B2 PdCu (Pm-3m) by OFR2 → mean Fermi velocity ⟨v_F⟩ 3.013 10⁵ m/s
Ga3NPSb (P3m1), at 4 GPa by DFT-HSE06 (remark: without LO-TO splitting) → top zone-centre optical mode 606 cm-1
ZnCu2Cl4 (#121), pressure: 16 GPa by DFT-r2SCAN → static dielectric constant 6
CaPtLi2 (#123) by r2SCAN+SOC → heat of formation -0.4 eV per atom